First-principles data

Formula, System, Functional, Remark, "Unrelaxed trap level (0 → -1, initial-state geometry) above the valence band top of amorphous HfO2 [eV]", E_relax after vertical transition (0 → -1) [eV], Mass-weighted structural difference between the equilibrium geometries in charge states 0 and -1 [amu^½ Å]
Al_Hf near the a-HfO2/a-SiO2 interface, "site in the amorphous HfO2 film, 0.2 Å off interface 2, CN = 7 (O)", hybrid DFT (HSE06), one site in one model; the glass itself may hold the carrier; not converged with the cell's size; this method missed its lab check, 2.95, 2.14, 7.6